crystal, symmetry, method, ab-plane ρ × λ [10⁻¹⁶ Ω m²], c-axis resistivity scaling figure of merit (ρ_0λ) [10⁻¹⁶ Ω m²], ν_VRH, longitudinal wave velocity of the polycrystalline aggregate [km s⁻¹], v_t (polycrystal) [km s⁻¹], Debye temperature derived from elastic moduli [K]
BaSrPdMg, R3m, DFT (PBEsol), 28.16, 37.14, 0.360, 2.579, 1.205, 121.8